{"compound": "Hg2Zn3Se3STe", "space_group": "Pm", "method": "OFR2", "remark": "doubtful: it includes the strain energy of another functional's geometry", "mixing enthalpy with respect to R3m Hg2Zn3Se4Te and R3m Hg2Zn3S4Te [meV per atom]": 1.430}